Calculated properties

crystal; space group; case; theory; remark; result
Cd2Zn2Te3Se; C2, monoclinic; -; r2SCAN+rVV10; -; "conduction-band density of states effective mass 0.11 m0; hole density-of-states effective mass 0.79 m0; smallest splitting between the lowest and next conduction bands near the conduction band minimum 1.38 eV; smallest principal value of the conduction-band effective mass tensor 0.11 m0; electron effective mass in the heaviest direction 0.11 m0; splitting between the spin-up and spin-down conduction band minima 0.00 eV"
BiScS3; R3c; -; r2SCAN+rVV10; -; calculated minimum direct energy gap 1.90 eV
Bi2Se2S; Pnma, orthorhombic; -; hybrid DFT (HSE06); -; calculated electronic band gap 1.52 eV
Ca8Mg8SbO4(AsO4)7F8; C2; (110) surface; DFT (r2SCAN); -; γ_surf 1.03 J m⁻²
YAgCd2; Cmcm, orthorhombic; -; r2SCAN+rVV10; -; surface energy for the energetically favored orientation and termination 1.03 J m⁻²
Hg3BeTe4; I-42m, tetragonal; -; r2SCAN+rVV10; -; V/N 31.1 Å^3/atom
CdSnAsP; I212121; interstitial F; a hydrogen-like model (on r2SCAN+rVV10's band mass); a hydrogen-like estimate; "acceptor level position above Ev 0.03 eV; deepest defect transition level, from the nearer of the VBM and CBM 0.03 eV"
gamma-Fe2WO6; -; -; DFT (r2SCAN); -; heat of formation -1.94 eV/atom